crystal & symmetry & method & result \\
\hline
cubic SnSbF$_6$ & Fm-3m & DFT (r2SCAN) & cell volume per atom 20.3 Å³ per atom \\
MgFeCo2C & C2/m & DFT (r2SCAN) & 46 component of the elastic stiffness tensor in Voigt notation 5.8 GPa \\
monoclinic Y$_4$CNSe$_2$ & P2/m & DFT (r2SCAN) & electron occupation of the 4d subshell per yttrium atom 1.7; centroid of the occupied Y 4d PDOS (E$_F$ = 0) -3.32 eV; electron occupation of the 2p subshell per carbon atom 3.4; centroid of the occupied C 2p PDOS (E$_F$ = 0) -2.19 eV; electron occupation of the 2p subshell per nitrogen atom 4.2; centroid of the occupied N 2p PDOS (E$_F$ = 0) -3.58 eV \\
Li3Mg2US6 & C2/m & DFT (r2SCAN) & E$_f$ -1.64 eV/atom \\